DFT results

RPBE + transition-state theory with r²SCAN vibrations predicts that a hafnium monovacancy in HfAl [Cmcm, No. 63] (remark: the same calculation in r2SCAN missed its lab check on diffusion in compounds) has a log10 of the defect's own diffusion coefficient in cm²/s at 300 °C (along c) of -16.6.

DFT-r2SCAN predicts that interstitial C at the metastable form of the coincidence interface of tetragonal MoSi2(110) with O-terminated α-quartz SiO2(0001) (most stable site, solute coverage 1 atom per 1.59 nm², 9:7 coincidence cell, 19° rotation, SiO2 strained 4.4% and 4%) (remark: an idealized interface, with no sites tried inside the SiO2; the partner has distorted; the clean interface may be only metastable; may not be fully relaxed; the host has moments that may be an artifact) has a shortest C-Si distance from the solute of 1.82 Å, a shortest C-Mo distance from the solute of 2.35 Å, a Bader charge of the C solute of -2.57 e and a Voronoi volume of the C solute of 13.2 Å³.

HSE06 (partly with r²SCAN force constants) + T-matrix and Boltzmann transport gives a scandium dopant on a carbon site in 3C-silicon carbide (defect charge +1, off-center Sc resembling an interstitial next to a vacancy, scattering by free carriers excluded, 1e20 defects per cm³) (remark: the same calculation in r2SCAN missed its lab check on dopants that give free carriers; the defect's scattering is probably a little low; may not be converged in the phonon mesh; from a small supercell, whose images affect the defect strongly) a lattice thermal conductivity at 200 K of 289 W/(m K), a lattice thermal conductivity at 400 K of 157 W/(m K) and a lattice thermal conductivity at 600 K of 114 W/(m K).

r²SCAN ΔSCF on r²SCAN+rVV10 geometries predicts that a C atom (bonded to 3 H and C; one of 5 alike) of gaseous pentaethoxotantalum (Ta(OEt)5) (free gas-phase molecule) (remark: its lab check passed, but lacked some of these elements) has a core-level C 1s binding energy (from the vacuum level, calibrated to one measured line) of 290.34 eV, a core-level C 1s binding-energy shift (relative to C bonded to 4 H in gaseous CH4) of -0.50 eV, an initial-state part of the C 1s shift (relative to C bonded to 4 H in gaseous CH4) of 0.22 eV and a final-state (screening) part of the C 1s shift (relative to C bonded to 4 H in gaseous CH4) of -0.72 eV.

r²SCAN+rVV10 predicts that a substrate-free HfO2 film with a thickness of 6 cation layers, cut parallel to the (010) plane of the polar Pca21 crystal (polar axis ∥ c, double-sided H2O adsorption at 4 per 26 Å² per face) (remark: not checked against measurements) has a surface stress along the cell's 5.04 Å edge (positive if tensile) of -2.96 N/m, a surface stress perpendicular to the cell's 5.04 Å edge (positive if tensile) of -1.91 N/m and a magnitude of the shear surface stress along the cell's 5.04 Å edge of 0.00 N/m.

DFT-r2SCAN predicts that an O atom (bonded to 2 In and 1 Ga; to 2 In, 1 Ga and 1 Zn without the defect; 3.75 Å from the defect) at interstitial H (charge -1; as H on metal; nearest metals Ga at 1.6 Å, Zn at 2.0 Å, Ga at 2.8 Å, In at 3.0 Å and Ga at 3.3 Å) in amorphous InGaZnO4 (remark: not checked against measurements; a learned potential made the glass; usually not the lowest form at this charge; includes a lasting rearrangement of the glass; without the cell's charged background, about 0.2 eV higher per unit of positive charge; with the core hole its sign may differ) has an initial-state O 1s binding-energy shift (relative to its element's mean in the defect-free film) of 0.41 eV and an initial-state O 1s binding-energy shift (relative to the same atom without the defect) of -0.19 eV.

DFT-r2SCAN predicts that an O atom (neighbours Ga at 1.95 Å (which has 5 O), Zn at 2.08 Å (4 O), In at 2.15 Å (4 O), In at 2.46 Å (6 O); 2.68 Å from the defect) at an O vacancy (charge +1; the missing O was bonded to 1 In, 1 Ga and 1 Zn; nearest metals Ga at 1.7 Å, Zn at 2.0 Å, In at 2.1 Å, In at 3.3 Å and Zn at 3.4 Å) in a-In–Ga–Zn–O with cation ratio In:Ga:Zn = 2:1:2 (remark: not checked against measurements; a learned potential made the glass; the structure isn't a minimum in HSE06; this form is never the stable one in HSE06) has an isotropic ¹⁷O hyperfine coupling of -52.5 MHz, a principal ¹⁷O hyperfine value (smallest in size) of -36.6 MHz, a principal ¹⁷O hyperfine value (middle in size) of -37.1 MHz and a principal ¹⁷O hyperfine value (largest in size) of -83.7 MHz.

r²SCAN+rVV10 gives TiCl4 adsorbed on fluorinated anatase TiO2(101), with 5.2 terminal F and 5.2 bridging F per nm² (molecular adsorbate, areal density 0.86 nm⁻²) a net Bader charge on the adsorbate of 0.04 e and a vacuum level shift on adsorption of -0.07 eV.

HSE06-D3(BJ)//r²SCAN+rVV10 with a ωB97M-V cluster correction predicts that the etch step (*Si)Si(OH)3 + H2O(g) + H2O(g) → *SiH + H2O(g) + Si(OH)4(g) (H2O breaking the last Si-Si back bond, with a second H2O as the proton's relay; once the site has reacted with 2 H2O) on Si(111), with one H on each top Si atom (1.15 nm² cell) (remark: not checked against measurements) has a co-adsorption energy of both molecules before reaction (negative if bound) of -0.92 eV.

DFT-r2SCAN predicts that polar orthorhombic (space group No. 29) HfO2 co-substituted with Gd (3.12% of cation sites) and Sc (3.12% of cation sites) plus compensating O-site vacancies (1.56% of O sites) (zero stress, one Hf30GdScO63 special quasirandom structure (SQS)) (remark: not checked against measurements) has a lattice constant a of 5.253 Å, a lattice constant b of 5.043 Å and a lattice constant c of 5.084 Å.

r²SCAN-D4//ωB97X-D3(BJ) gives the product complex of the gas-phase reaction Si(CH3)3(NHSi(CH3)3) + Si(OH)(OSiH3)3 → Si(OH)(CH3)3 + Si(CH3)3(NHSi(OSiH3)3) (singlet; second reactant: a molecular model of a lone silanol; surface modeled: silica) (remark: not checked against measurements) an enthalpy at 298 K relative to the separated reactants of -45.1 kJ/mol.

scalar-relativistic CCSD(T) predicts that an isolated pair of neutral Br and In atoms (lowest electronic state found, head-on collision, by centre-of-mass energy) (remark: not checked against measurements) has a distance of closest approach (at 1 eV) of 1.890 Å, a distance of closest approach (at 3 eV) of 1.818 Å, a distance of closest approach (at 10 eV) of 1.657 Å, a distance of closest approach (at 30 eV) of 1.435 Å, a distance of closest approach (at 100 eV) of 1.152 Å and a distance of closest approach (at 300 eV) of 0.913 Å.

transition-state theory on rev-vdW-DF2//r²SCAN+rVV10 gives the reaction [CH3S]* + MoCl5 → Cl* + [CH3S]MoCl4* at a full inhibitor layer of methanethiol (bound by MeSH → CH3S* + ½ H2; 8.1 per nm²) on clean (110) surface of tungsten (10 Pa gas pressure, 1.48 nm² cell) (remark: not checked against measurements; a lower path may exist; each molecule is taken to wait as the bound ion; from a constrained structure, not a true saddle; the adsorbed precursor is ionized, so this holds only at about one per cell; with estimated vibrations) a Arrhenius activation energy of the reaction from the adsorbed state (400 °C) of 2.72 eV and a log10 of the rate constant of the reaction from the adsorbed state in s⁻¹ (400 °C) of -9.0.

r²SCAN-D4//ωB97X-D3(BJ) predicts that the appearance of H⁺ from gaseous HfHCl under electron impact (co-products: HfCl + 2 e⁻) (remark: not checked against measurements) has a thermochemical threshold energy at 0 K of 16.62 eV.

RPBE gives vanadium at a substitutional site in face-centered cubic rhodium (remark: the same calculation in PBEsol missed its lab check) an isotropic principal value of the elastic dipole (positive if it expands the crystal) of -1.5 eV.

r²SCAN+rVV10 gives Mo(CO)6 adsorbed on fluorinated β-Ga2O3(010), with 2.9 terminal F and 8.7 bridging F per nm² (coverage 0.73 per nm², intact) (remark: the surface is metastable, as it has a lower form) a deformation energy of the surface of 0.11 eV, a deformation energy of the adsorbate of 0.09 eV, an interaction energy of the deformed adsorbate and surface of -1.28 eV and a nonlocal dispersion term of the adsorption energy of -0.53 eV.

TASK on r²SCAN geometries gives heavily doped InGaZnO4 (R3m) in which 3.1×10²¹ tin atoms per cm³ replace 25% of the gallium atoms (non-SOC calculation, crystal with distinct Ga and Zn layers, ordered array of charge-neutral dopants, undoped lattice constants from r2SCAN) (remark: not checked against measurements) a Fermi level above the conduction band edge (undoped host with as many electrons in rigid bands) of 1.899 eV and a density of states at the Fermi level (undoped host with as many electrons in rigid bands) of 3.3e+21 per eV per cm³.

DFT-r2SCAN predicts that silicon at a substitutional site paired with interstitial hydrogen in alpha-germanium (at the measured lattice, charge -1, C3v symmetry, local vibrational mode: the 3rd highest of 3, 2-fold degenerate) (remark: the cell may be too small) has a harmonic wavenumber of 413 cm-1, a harmonic wavenumber (64-site cell, one k-point) of 404 cm-1 and a harmonic wavenumber (³⁰Si in place of ²⁸Si at the defect's Si) of 402 cm-1.

PBE0-D3(BJ) predicts that the gas-phase reaction Zr(CF3)(OMe)3 → Zr(OMe)3 + CF3 (remark: not checked against measurements) has a bond dissociation enthalpy at 298 K of 295.2 kJ/mol and a reaction entropy at 298 K and 1 bar of 187 J/(mol K).

HISS gives a Si dangling bond (backed by three C) near the interface of SiO2 on 4H-SiC(1-100) (0.2 Å into the 4H-SiC from interface 1, total charge 0, reaction: Si• + H2 → Si-H + H) (remark: one path at one site in one model; the same calculation in HSE06 missed its lab check) an energy of the initial state relative to the neutral dangling bond alone and H2 in the gas of 0.02 eV and a reaction energy from separated reactants to separated products of 0.60 eV.

PBE0-D3(BJ) on r²SCAN+rVV10 geometries gives one NH3 molecule in organosilicate glass (SiCOH) with CH2 as a quarter of its bridges (modelled as Si32C16O48H32) (at one cell's lowest site, centred 2.22 Å from the nearest atom of the undisturbed glass, closest contact H to H 2.28 Å) (remark: not checked against measurements; the glass is a bond-switching model) a solution energy (from the free gas, negative if bound) of -0.46 eV.

rev-vdW-DF2//r²SCAN+rVV10 gives the etch reaction AlF3(s) + 2 NH3(g) → AlF3(NH3)2(g) of solid AlF3 [R-3c] (remark: only r2SCAN+rVV10 has a lab check's verdict) an overall reaction energy per atom removed of 0.28 eV.

ωB97X-D3(BJ) predicts that the formation of CuH(CH3O)Cl from CuCl and CH3OH by gas-phase oxidative addition (remark: a species has a lower, rearranged form; a species is a high-lying triplet, not what would really form) has a O-H distance (broken bond, in the product) of 2.47 Å, a O-H Mayer bond order (broken bond, in the product) of 0.04, a Cu-O distance (new bond in the product) of 1.83 Å, a Cu-O Mayer bond order (new bond in the product) of 0.72, a Cu-H distance (new bond in the product) of 1.56 Å and a Cu-H Mayer bond order (new bond in the product) of 0.72.

r²SCAN+SOC predicts that Sr4In2N [I41/amd, No. 141] (geometry optimized at the r²SCAN level) has a mean Fermi velocity of 3.49 ×10⁵ m/s.